DFT results

crystal & symmetry & case & functional & calculated energy band gap [eV] \\
\hline
TiSiC$_{2}$ & #160 & ordered R3m structure with 38% unlike-atom pairs & WC & 1.02 \\